Co9AgCu2 (P-1) (-0.5% biaxial strain in the (001) plane) was studied in r²SCAN, where its mean density of states in a window of roughly ±0.4 eV centred on EF equals 0.825 states/eV per atom, its spin polarisation of the electronic states near the Fermi level equals -69.39 % and its max. atomic spin moment ms equals 1.936 Bohr magnetons.